Relaxed structures from a DFT study of Ni on Ga's site at the Ga core of the perfect 60° dislocation in GaP (F-43m)

They can include metastable forms and reference structures, such as a clean host or a free molecule. Learned potentials proposed many of the starting structures, and made any amorphous part.

The defect in the dipole's cell (Ga287NiP288, charge -3), relaxed in r2SCAN:
576
Lattice="18.2202 -18.9769 -0.8794 21.7806 18.9769 0.4988 0 0 15.4207" pbc="T T T"
P 23.882 -0.406 -0.233
Ga 26.066 0.409 -0.206
P 22.13 -3.561 -0.01
Ga 17.628 -2.763 -0.019
Ga 24.352 -2.746 -0.001
P 20.068 -6.72 0.143
Ga 22.288 -5.926 0.12
P 15.475 -3.6 0.068
P 19.837 -16.21 0.2
Ga 22.125 -15.413 0.196
P 22.29 -13.041 0.221
Ga 24.564 -12.277 0.235
P 24.616 -9.884 0.211
Ga 20.116 -9.086 0.205
Ga 26.871 -9.071 0.248
P 26.872 -6.661 0.181
Ga 15.637 -5.949 0.205
Ga 29.121 -5.758 0.244
P 29.139 -3.338 0.153
Ga 15.452 -15.422 0.275
P 15.634 -13.058 0.319
Ga 17.847 -12.251 0.255
P 17.901 -9.887 0.251
P 10.662 -0.652 0.265
Ga 13.522 -9.117 0.369
P 13.471 -6.786 0.366
Ga 11.185 -2.922 0.389
P 11.33 -9.896 0.493
Ga 31.518 -2.593 0.479
Ga 9.106 -6.13 0.595
P 38.868 -0.419 0.636
P 6.884 -6.781 0.7
P 9.096 -3.839 0.712
Ga 4.975 -2.748 0.849
Ga 34.275 0.465 0.767
Ni 29.548 0.656 0.85
P 35.007 2.765 0.85
P 31.828 -0.27 0.897
Ga 33.11 6.762 0.943
P 5.51 -0.427 1.041
Ga 7.861 0.3 1.048
Ga 1.146 0.421 1.012
Ga 30.887 3.782 1.003
P 30.898 6.095 1.039
P 8.484 2.633 1.109
P 28.845 2.779 1.074
Ga 28.669 9.879 1.133
Ga 10.913 3.323 1.229
P 10.881 5.777 1.209
Ga 26.512 6.81 1.211
P 13.135 9.084 1.228
P 26.462 9.138 1.226
P 24.352 5.938 1.301
Ga 13.131 6.663 1.278
P 19.879 9.078 1.33
Ga 15.391 9.882 1.3
Ga 22.098 9.881 1.308
P 22.146 12.246 1.34
P 15.45 12.269 1.308
Ga 24.361 13.066 1.304
P 15.633 2.73 1.405
P 22.347 2.75 1.444
Ga 17.855 3.541 1.433
Ga 24.52 3.574 1.35
P 17.704 5.913 1.355
Ga 19.927 6.708 1.352
Ga 17.719 13.041 1.352
P 17.905 15.407 1.412
P 24.528 15.425 1.382
Ga 20.185 16.213 1.424
P 13.87 -0.506 1.495
P 27.597 -0.228 1.558
Ga 16.025 0.371 1.586
P 20.548 -0.417 1.667
Ga 22.732 0.395 1.651
P 18.767 -3.567 1.929
Ga 20.96 -2.764 1.89
P 25.595 -3.496 1.955
Ga 14.351 -2.806 1.977
Ga 27.841 -2.547 1.986
Ga 18.762 -15.409 2.135
Ga 21.182 -12.245 2.15
P 21.24 -9.873 2.134
Ga 23.481 -9.082 2.128
P 16.747 -6.739 2.133
P 23.453 -6.704 2.061
Ga 18.938 -5.928 2.062
Ga 25.691 -5.871 2.082
P 16.521 -16.234 2.173
P 18.943 -13.043 2.173
P 27.998 -9.915 2.193
Ga 16.801 -9.095 2.184
P 30.267 -6.618 2.202
Ga 14.57 -12.251 2.26
P 14.608 -9.903 2.282
Ga 12.371 -6.027 2.31
Ga 32.554 -5.867 2.346
P 12.258 -3.706 2.295
Ga 10.224 -9.161 2.441
P 32.7 -3.489 2.38
P 10.202 -6.851 2.496
Ga 35.034 -2.74 2.459
P 35.53 -0.406 2.556
Ga 37.811 0.4 2.558
Ga 5.843 -5.967 2.652
Ga 8.14 -2.969 2.68
P 5.928 -3.627 2.752
Ga 34.013 3.613 2.802
P 2.188 -0.395 2.937
P 31.821 2.915 2.928
P 34.151 5.957 2.855
P 8.758 -0.701 3.002
Ga 4.482 0.412 2.966
Ga 30.762 0.726 3.032
P 5 2.752 3
Ga 7.356 3.477 3.031
Ga 27.769 3.657 2.984
P 7.462 5.874 3.049
Ga 29.797 6.825 2.98
P 29.772 9.142 3.037
P 27.627 6.007 3.079
Ga 9.75 6.633 3.116
Ga 12.012 9.936 3.136
P 12.176 2.615 3.195
P 14.309 5.888 3.228
Ga 23.251 6.724 3.23
P 16.523 9.08 3.237
P 23.191 9.087 3.227
Ga 25.384 9.912 3.168
P 25.412 12.256 3.217
Ga 12.622 0.243 3.314
P 25.64 2.776 3.256
Ga 14.418 3.497 3.294
P 21.051 5.919 3.283
Ga 16.552 6.698 3.27
Ga 18.764 9.87 3.258
P 18.822 12.241 3.278
Ga 21.063 13.044 3.277
P 21.251 15.409 3.342
Ga 23.496 16.24 3.324
Ga 26.205 0.434 3.387
P 19.021 2.75 3.382
Ga 21.22 3.553 3.352
P 17.208 -0.421 3.561
P 23.981 -0.387 3.558
Ga 19.392 0.393 3.555
P 22.141 -3.55 3.844
Ga 17.628 -2.762 3.835
Ga 24.366 -2.733 3.829
P 15.476 -3.599 3.923
P 20.074 -6.715 3.997
P 26.892 -6.636 4.032
Ga 22.295 -5.918 3.971
P 29.203 -3.278 3.99
P 19.84 -16.208 4.053
Ga 15.474 -15.423 4.115
Ga 22.128 -15.411 4.05
P 22.294 -13.037 4.076
Ga 24.568 -12.271 4.09
Ga 17.853 -12.249 4.107
P 17.905 -9.885 4.105
P 24.624 -9.875 4.065
Ga 20.12 -9.082 4.059
Ga 26.881 -9.054 4.1
Ga 15.638 -5.948 4.06
Ga 29.149 -5.715 4.093
P 10.66 -0.652 4.121
P 15.643 -13.059 4.169
Ga 13.522 -9.115 4.223
P 13.472 -6.784 4.222
Ga 11.184 -2.922 4.245
P 11.329 -9.887 4.35
Ga 31.666 -2.584 4.316
Ga 9.104 -6.131 4.45
P 38.861 -0.411 4.488
P 32.322 -0.295 4.547
Ga 34.565 0.398 4.524
P 6.882 -6.784 4.556
P 9.095 -3.84 4.568
Ga 4.974 -2.748 4.705
P 35.051 2.747 4.682
Ga 33.107 6.774 4.797
P 5.508 -0.426 4.897
Ga 7.859 0.301 4.904
Ga 1.143 0.422 4.868
Ga 30.876 3.843 4.853
P 30.885 6.139 4.905
P 8.484 2.633 4.964
P 28.72 3.052 5.006
Ga 26.531 6.77 5.024
Ga 28.668 9.875 4.985
Ga 29.243 0.785 5.127
Ga 10.913 3.324 5.085
P 10.882 5.778 5.064
P 24.359 5.93 5.147
Ga 13.131 6.664 5.133
P 13.136 9.086 5.084
P 26.469 9.11 5.067
Ga 24.526 3.568 5.171
P 17.705 5.914 5.21
Ga 19.928 6.708 5.205
P 19.879 9.078 5.185
Ga 15.392 9.885 5.156
Ga 22.098 9.881 5.162
P 22.145 12.247 5.196
P 15.449 12.274 5.162
Ga 17.717 13.046 5.208
Ga 24.36 13.068 5.159
P 24.526 15.426 5.238
P 15.634 2.73 5.26
P 22.354 2.748 5.284
Ga 17.856 3.542 5.285
P 17.904 15.414 5.264
Ga 20.185 16.219 5.278
P 13.869 -0.506 5.351
Ga 16.024 0.371 5.441
P 20.583 -0.411 5.504
P 27.239 -0.317 5.459
Ga 22.783 0.398 5.452
Ga 20.965 -2.76 5.739
P 18.772 -3.563 5.783
P 25.599 -3.497 5.805
Ga 14.351 -2.806 5.832
Ga 27.861 -2.602 5.823
P 23.457 -6.699 5.915
Ga 18.941 -5.924 5.916
Ga 25.697 -5.873 5.933
P 16.53 -16.23 6.028
Ga 18.77 -15.407 5.991
P 18.947 -13.04 6.027
Ga 21.186 -12.242 6.004
P 21.244 -9.869 5.988
P 28 -9.91 6.047
Ga 16.805 -9.091 6.038
Ga 23.485 -9.079 5.981
P 16.75 -6.736 5.987
Ga 14.582 -12.246 6.11
P 14.612 -9.9 6.135
P 30.272 -6.61 6.056
Ga 12.371 -6.026 6.165
Ga 32.56 -5.871 6.209
P 12.258 -3.705 6.15
Ga 10.223 -9.156 6.298
P 32.722 -3.493 6.26
Ga 35.055 -2.744 6.328
P 10.202 -6.848 6.353
Ga 37.848 0.401 6.445
Ga 5.841 -5.969 6.507
Ga 8.138 -2.969 6.535
P 35.585 -0.414 6.456
Ga 31.259 0.63 6.489
P 5.926 -3.628 6.608
Ga 34.057 3.622 6.621
P 31.87 2.925 6.727
P 34.166 5.962 6.698
P 2.185 -0.392 6.794
Ga 4.48 0.414 6.822
P 8.755 -0.701 6.858
P 5.001 2.753 6.855
Ga 7.356 3.478 6.886
Ga 27.66 3.765 6.932
P 7.463 5.876 6.904
Ga 29.792 6.843 6.852
P 29.769 9.156 6.901
P 12.176 2.615 7.05
P 27.599 6.083 6.976
Ga 9.751 6.636 6.97
Ga 12.013 9.94 6.99
Ga 25.39 9.898 7.012
P 25.583 2.799 7.139
Ga 14.419 3.497 7.149
P 14.31 5.888 7.083
P 21.055 5.916 7.134
Ga 16.553 6.698 7.125
Ga 23.255 6.721 7.08
P 16.523 9.081 7.093
P 23.193 9.083 7.08
Ga 18.765 9.871 7.113
P 18.822 12.243 7.134
P 25.413 12.247 7.067
Ga 21.062 13.046 7.132
Ga 12.621 0.243 7.169
P 19.025 2.749 7.232
Ga 21.225 3.55 7.201
P 21.249 15.412 7.198
Ga 23.495 16.243 7.18
Ga 26.063 0.473 7.332
P 17.219 -0.42 7.409
P 23.903 -0.402 7.445
Ga 19.406 0.393 7.395
P 22.139 -3.555 7.698
Ga 17.629 -2.763 7.689
Ga 24.364 -2.743 7.686
Ga 22.294 -5.922 7.826
P 15.477 -3.6 7.777
P 19.844 -16.208 7.911
Ga 22.13 -15.411 7.907
P 22.295 -13.036 7.931
Ga 24.569 -12.272 7.945
P 24.624 -9.876 7.92
Ga 20.121 -9.083 7.914
P 20.073 -6.716 7.852
P 26.887 -6.642 7.888
Ga 15.637 -5.949 7.914
P 29.181 -3.285 7.855
Ga 15.481 -15.423 7.967
P 15.643 -13.059 8.024
Ga 17.855 -12.25 7.962
P 17.905 -9.885 7.96
Ga 26.88 -9.06 7.956
Ga 29.144 -5.734 7.95
P 10.658 -0.651 7.976
Ga 13.521 -9.119 8.077
P 13.471 -6.788 8.076
Ga 11.184 -2.921 8.099
P 11.327 -9.896 8.202
Ga 31.632 -2.611 8.177
Ga 9.104 -6.129 8.306
P 6.882 -6.779 8.414
P 9.095 -3.839 8.423
P 38.88 -0.416 8.369
P 32.236 -0.294 8.409
Ga 34.531 0.417 8.379
P 35.047 2.757 8.529
Ga 4.971 -2.747 8.56
Ga 33.111 6.762 8.644
Ga 1.154 0.423 8.736
Ga 30.905 3.794 8.678
P 30.891 6.101 8.748
P 5.502 -0.425 8.755
Ga 7.856 0.301 8.76
P 8.483 2.633 8.82
Ga 28.666 9.882 8.849
P 28.731 3.044 8.859
Ga 10.913 3.323 8.939
P 10.882 5.778 8.918
Ga 26.506 6.807 8.919
P 13.136 9.086 8.938
P 26.46 9.136 8.938
P 24.346 5.941 9.014
Ga 13.131 6.664 8.988
P 19.88 9.078 9.04
Ga 15.394 9.882 9.014
Ga 22.1 9.88 9.016
P 15.453 12.27 9.023
Ga 24.36 13.065 9.011
P 15.638 2.729 9.114
Ga 17.861 3.54 9.14
Ga 24.491 3.583 9.066
P 17.707 5.913 9.064
Ga 19.931 6.707 9.06
P 22.144 12.247 9.051
Ga 17.721 13.042 9.069
P 17.912 15.408 9.134
P 24.523 15.426 9.093
Ga 20.191 16.217 9.141
P 13.874 -0.506 9.203
P 22.331 2.748 9.153
Ga 16.031 0.371 9.292
Ga 22.735 0.398 9.337
P 20.552 -0.419 9.368
P 27.172 -0.339 9.358
P 18.768 -3.567 9.638
Ga 20.961 -2.766 9.596
Ga 29.079 0.88 9.579
P 25.586 -3.506 9.668
Ga 14.351 -2.807 9.686
Ga 27.847 -2.638 9.707
Ga 18.768 -15.408 9.847
P 21.242 -9.871 9.844
Ga 23.484 -9.083 9.837
P 16.748 -6.738 9.842
P 23.453 -6.703 9.771
Ga 18.939 -5.928 9.771
Ga 25.693 -5.885 9.792
P 16.527 -16.232 9.883
P 18.945 -13.041 9.883
Ga 21.185 -12.244 9.859
P 27.999 -9.914 9.903
Ga 16.804 -9.093 9.893
P 30.268 -6.614 9.913
Ga 14.584 -12.245 9.966
P 14.61 -9.9 9.99
Ga 12.371 -6.028 10.02
P 12.258 -3.706 10.004
Ga 32.556 -5.873 10.065
P 32.706 -3.489 10.122
Ga 10.224 -9.161 10.152
P 10.202 -6.852 10.206
Ga 35.045 -2.745 10.188
P 35.532 -0.407 10.32
Ga 37.82 0.401 10.302
Ga 5.842 -5.965 10.364
Ga 8.14 -2.968 10.39
Ga 31.326 0.678 10.381
P 5.928 -3.625 10.462
Ga 34.078 3.63 10.479
P 31.882 2.954 10.592
P 34.166 5.966 10.554
P 8.759 -0.7 10.711
P 2.18 -0.393 10.664
Ga 4.477 0.413 10.684
P 4.998 2.752 10.714
Ga 7.355 3.477 10.743
Ga 29.803 6.822 10.702
Ga 27.676 3.751 10.838
P 7.462 5.875 10.76
P 27.605 6.072 10.835
Ga 9.75 6.633 10.826
P 29.773 9.139 10.751
Ga 12.012 9.934 10.845
P 12.178 2.614 10.903
P 14.311 5.887 10.937
P 23.19 9.086 10.939
Ga 25.381 9.916 10.878
P 25.41 12.259 10.925
Ga 12.626 0.243 11.022
P 25.584 2.801 11.006
Ga 14.421 3.496 11.002
P 21.05 5.917 10.995
Ga 16.554 6.697 10.98
Ga 23.247 6.724 10.95
P 16.524 9.08 10.95
Ga 18.766 9.87 10.97
P 18.822 12.243 10.996
Ga 21.063 13.046 10.991
Ga 23.494 16.241 11.039
P 19.02 2.748 11.094
Ga 21.218 3.551 11.074
P 21.248 15.411 11.063
P 17.21 -0.423 11.268
P 23.874 -0.41 11.313
Ga 19.394 0.392 11.264
Ga 26.021 0.475 11.266
Ga 17.628 -2.764 11.545
P 15.475 -3.602 11.632
P 22.131 -3.56 11.555
Ga 24.354 -2.75 11.556
P 20.069 -6.719 11.707
P 26.879 -6.651 11.747
Ga 22.289 -5.926 11.683
P 29.161 -3.301 11.723
P 19.83 -16.21 11.772
Ga 15.482 -15.425 11.824
Ga 22.122 -15.413 11.765
P 22.29 -13.039 11.788
Ga 17.853 -12.251 11.818
Ga 24.565 -12.276 11.801
P 17.903 -9.887 11.816
P 24.62 -9.881 11.776
Ga 20.118 -9.086 11.769
Ga 26.877 -9.068 11.813
Ga 15.636 -5.951 11.769
Ga 29.135 -5.75 11.811
P 10.663 -0.651 11.828
P 15.642 -13.06 11.88
Ga 13.519 -9.121 11.932
P 13.469 -6.789 11.931
Ga 11.185 -2.922 11.954
Ga 31.598 -2.633 12.046
P 11.325 -9.899 12.057
Ga 9.106 -6.13 12.161
P 38.829 -0.408 12.241
P 6.884 -6.783 12.266
P 9.096 -3.84 12.277
P 32.162 -0.306 12.311
Ga 34.486 0.416 12.266
Ga 4.976 -2.747 12.415
P 35.049 2.752 12.387
Ga 33.104 6.758 12.503
P 5.513 -0.426 12.608
Ga 7.863 0.301 12.614
Ga 1.124 0.422 12.598
Ga 30.883 3.775 12.565
P 30.887 6.087 12.608
P 8.485 2.633 12.674
P 28.734 2.981 12.748
Ga 28.67 9.875 12.701
Ga 10.915 3.322 12.794
P 10.882 5.776 12.773
Ga 13.132 6.661 12.842
Ga 26.508 6.806 12.778
P 13.136 9.083 12.792
P 26.461 9.136 12.789
P 17.704 5.912 12.921
P 24.349 5.936 12.873
Ga 19.927 6.706 12.919
P 19.88 9.076 12.896
Ga 15.392 9.884 12.869
Ga 22.097 9.881 12.874
P 22.147 12.246 12.906
P 15.446 12.276 12.882
Ga 17.715 13.049 12.927
Ga 24.36 13.068 12.87
P 24.529 15.426 12.948
P 15.633 2.729 12.971
P 22.344 2.751 13.016
Ga 17.855 3.54 12.999
Ga 24.516 3.575 12.958
P 17.893 15.42 13.001
Ga 20.176 16.22 13.001
P 13.871 -0.507 13.06
P 20.553 -0.416 13.231
P 27.139 -0.346 13.241
Ga 16.026 0.37 13.15
Ga 22.738 0.4 13.219
P 18.767 -3.567 13.494
P 25.577 -3.513 13.528
Ga 14.351 -2.807 13.542
Ga 20.959 -2.764 13.456
P 23.446 -6.709 13.627
Ga 18.939 -5.927 13.628
Ga 27.834 -2.632 13.581
Ga 18.75 -15.412 13.708
P 18.937 -13.045 13.741
Ga 21.179 -12.248 13.716
P 21.237 -9.876 13.7
Ga 16.805 -9.09 13.748
Ga 23.479 -9.088 13.694
P 16.748 -6.736 13.697
Ga 25.685 -5.889 13.651
P 16.5 -16.234 13.753
Ga 14.587 -12.238 13.822
P 14.612 -9.895 13.846
P 27.996 -9.918 13.759
P 30.262 -6.625 13.77
Ga 28.96 0.897 13.846
Ga 12.372 -6.027 13.876
Ga 32.544 -5.866 13.925
P 12.258 -3.706 13.86
Ga 10.226 -9.16 14.009
P 32.675 -3.481 13.996
P 10.203 -6.851 14.062
Ga 35.01 -2.73 14.054
Ga 5.843 -5.968 14.217
Ga 8.141 -2.969 14.245
P 35.421 -0.385 14.241
Ga 37.749 0.403 14.183
P 5.929 -3.627 14.317
Ga 31.307 0.708 14.297
Ga 34.096 3.646 14.336
P 34.172 5.978 14.41
P 2.191 -0.397 14.504
Ga 4.484 0.413 14.532
P 31.916 2.964 14.456
P 8.759 -0.701 14.567
P 5 2.752 14.566
Ga 7.356 3.476 14.597
P 7.462 5.873 14.615
Ga 29.802 6.827 14.562
P 29.776 9.143 14.605
Ga 27.73 3.772 14.733
P 27.605 6.086 14.69
Ga 9.749 6.631 14.681
Ga 12.01 9.929 14.699
Ga 25.383 9.911 14.733
P 12.176 2.614 14.76
P 14.309 5.887 14.793
P 21.051 5.917 14.85
Ga 16.552 6.696 14.835
Ga 23.249 6.728 14.804
P 16.523 9.078 14.803
P 23.19 9.088 14.793
Ga 18.765 9.868 14.823
P 18.824 12.239 14.844
P 25.412 12.256 14.78
Ga 21.064 13.043 14.842
Ga 12.623 0.243 14.878
P 19.019 2.749 14.949
P 25.633 2.773 14.869
Ga 14.418 3.496 14.859
Ga 21.218 3.551 14.93
P 21.253 15.407 14.909
Ga 23.497 16.239 14.891
P 17.208 -0.422 15.125
Ga 19.391 0.394 15.122
